DFT results

We ran harmonic transition-state theory on r2SCAN+rVV10//rev-vdW-DF2 on the reaction CH₂CHCC* + O* → CHCHCC* + OH* on the Rh(100) surface (remark: the same calculation in rev-vdW-DF2 missed its lab check on barriers) and found that its base-10 logarithm of the per-site forward rate constant in s⁻¹ at 200 °C and unit coverages is -2.1, its base-10 logarithm of the per-site forward rate constant in s⁻¹ at 300 °C and unit coverages is 0.5, its base-10 logarithm of the per-site forward rate constant in s⁻¹ at 400 °C and unit coverages is 2.3 and its log10(k_rev/s⁻¹) at 300 °C, per site at unit coverages is -0.1.